At the DFT-r2SCAN level, amorphous Ni55P23Ta17W5 (remark: a learned potential made the glass; the density missed its lab check) shows a mean coordination by solid-angle shells of 11.583 and a mean bond length by solid-angle shells of 2.563 Å. At the DFT-r2SCAN level, amorphous Zr70P24Ta6 (remark: a learned potential made the glass; the density missed its lab check) shows a mean coordination by solid-angle shells of 11.807 and a mean bond length by solid-angle shells of 3.067 Å. According to DFT-r2SCAN, iron-hafnium-boron-phosphorus metallic glass (55 at.% Fe, 17 at.% Hf, 8 at.% B and 20 at.% P) (remark: a learned potential made the glass; the density missed its lab check) has a mean coordination by solid-angle shells of 11.407 and a mean bond length by solid-angle shells of 2.606 Å. According to DFT-r2SCAN, zirconium-titanium-boron metallic glass (52 at.% Zr, 21 at.% Ti and 27 at.% B) (remark: a learned potential made the glass; the density missed its lab check) has a mean coordination by solid-angle shells of 11.547 and a mean bond length by solid-angle shells of 2.882 Å. At the DFT-r2SCAN level, amorphous Fe38B29Co20Ta13 (remark: a learned potential made the glass; the density missed its lab check) shows a mean coordination by solid-angle shells of 11.860 and a mean bond length by solid-angle shells of 2.459 Å. At the DFT-r2SCAN level, iron-zirconium-boron metallic glass (68 at.% Fe, 6 at.% Zr and 26 at.% B) (remark: a learned potential made the glass; the density missed its lab check) shows a mean coordination by solid-angle shells of 11.845 and a mean bond length by solid-angle shells of 2.472 Å. According to DFT-r2SCAN, amorphous Fe71B18Mo11 (remark: a learned potential made the glass; the density missed its lab check) has a mean coordination by solid-angle shells of 12.210 and a mean bond length by solid-angle shells of 2.515 Å. At the DFT-r2SCAN level, zirconium-copper-phosphorus metallic glass (68 at.% Zr, 14 at.% Cu and 18 at.% P) (remark: a learned potential made the glass; the density missed its lab check) shows a mean coordination by solid-angle shells of 11.823 and a mean bond length by solid-angle shells of 3.029 Å. At the DFT-r2SCAN level, zirconium-tungsten-yttrium metallic glass (53 at.% Zr, 32 at.% W and 15 at.% Y) (remark: a learned potential made the glass; the density missed its lab check) shows a mean coordination by solid-angle shells of 12.361 and a mean bond length by solid-angle shells of 3.157 Å. According to DFT-r2SCAN, amorphous Co72P17Nb6C5 (remark: a learned potential made the glass; the density missed its lab check) has a mean coordination by solid-angle shells of 11.641 and a mean bond length by solid-angle shells of 2.493 Å. According to DFT-r2SCAN, amorphous W60Zr24B16 (remark: a learned potential made the glass; the density missed its lab check) has a mean coordination by solid-angle shells of 12.187 and a mean bond length by solid-angle shells of 2.866 Å. According to DFT-r2SCAN, nickel-tantalum-phosphorus metallic glass (72 at.% Ni, 23 at.% Ta and 5 at.% P) (remark: a learned potential made the glass; the density missed its lab check) has a mean coordination by solid-angle shells of 12.083 and a mean bond length by solid-angle shells of 2.576 Å. At the DFT-r2SCAN level, amorphous Zr51Si29P20 (remark: a learned potential made the glass; the density missed its lab check) shows a mean coordination by solid-angle shells of 10.667 and a mean bond length by solid-angle shells of 2.95 Å. According to DFT-r2SCAN, cobalt-gallium-zirconium metallic glass (68 at.% Co, 19 at.% Ga and 13 at.% Zr) (remark: a learned potential made the glass; the density missed its lab check) has a mean coordination by solid-angle shells of 12.360 and a mean bond length by solid-angle shells of 2.634 Å. According to DFT-r2SCAN, nickel-tantalum-phosphorus metallic glass (85 at.% Ni, 9 at.% Ta and 6 at.% P) (remark: a learned potential made the glass; the density missed its lab check) has a mean coordination by solid-angle shells of 12.150 and a mean bond length by solid-angle shells of 2.508 Å. At the DFT-r2SCAN level, amorphous Fe68B25Sc7 (remark: a learned potential made the glass; the density missed its lab check) shows a mean coordination by solid-angle shells of 11.845 and a mean bond length by solid-angle shells of 2.477 Å.